Calculated properties

the reaction Mo(PF3)6* → Mo(PF3)5* + PF3* on Si-terminated Mo5Si3(110) by optB88-vdW//rev-vdW-DF2 (remark: this method puts whole depositions too far uphill) => reaction energy with each species adsorbed separately -0.80 eV
Ge(100)-(2×1), with one OH and one H on each dimer, and every OH on the same side of the row, band of the scissor of CH2 bonded to C and N (mixed with the antisymmetric deformation of CH3 bonded to C; antisymmetric deformation of CH3 bonded to N; 3 modes per cell) at the reacting site after the step O-H* + Hf(NEtMe)4 → O-Hf(NEtMe)3* + HNEtMe, 1.3 nm² cell by r2SCAN+rVV10 (remark: not checked against measurements; the product may have lower forms) => surface-normal component of the infrared intensity per cell 1.1 km/mol
Ru(0001) with no preadsorbed species, band of the torsion of CH3 bonded to two Ru (one mode per cell) at the reacting site after the step AlMe3 → AlMe2* + Me*, 1.0 nm² cell by rev-vdW-DF2 (remark: such values missed their lab check in r2SCAN+rVV10; the product may have lower forms) => harmonic wavenumber 326 1/cm
zircon (ZrSiO4), nearest-neighbor F_O–V_Si pair, charge 0, spin 1/2, about Cs symmetry, nucleus: Si with 4 O at 1.62 to 1.64 Å, 3.38 Å from the atom with the most spin by DD-PBE0 on HSE06 geometries (remark: the isotropic part lacks core polarization) => isotropic ²⁹Si hyperfine parameter A_iso 0.18 MHz, b(²⁹Si) (A∥ = a + 2b) -0.38 MHz